DFT results

According to MACE-MPA-0 (machine-learned potential), LaRb$_2$S$_4$Sc in P2/m has a volume of 28.0 Å³/atom.